methylated a-SiO2 (SiOCH model) with 2.8 Si-CH3 and 1.4 OH per nm², reaction O-H* + Ru(EtCp)2 → O-Ru(EtCp)* + EtCpH (Ru(EtCp)2 = bis(ethylcyclopentadienyl)ruthenium) at a full inhibitor layer of hexamethyldisilazane (bound by SiMe3(NHSiMe3) + H* → SiC3H9* + SiC3H11N; 0.7 per nm²), 1.45 nm² cell | HSE06-D3(BJ)//r²SCAN+rVV10 (remark: not checked against measurements; one patch of a glass that a learned potential made; the slab may have a lower form) | transition-state energy (relative to the separated reactants) 1.85 eV | activation barrier (from the adsorbed state) 2.69 eV | shift of the transition-state energy by the inhibitor (inhibited less uninhibited surface, each at its best site) 0.61 eV | reaction energy (from the separated reactants to the adsorbed products) 1.09 eV | reaction energy (from the separated reactants to the separated products) 2.53 eV